According to DFT (PBEsol), CrRu3 [P6_3/mmc] has a C33 of 621.0 GPa, a C44 of 178.7 GPa, a ν (Hill average) of 0.266, an isotropic aggregate V_P of 7.042 km/s, a polycrystalline transverse sound velocity of 3.974 km/s and a Debye temperature from elastic constants of 561.7 K.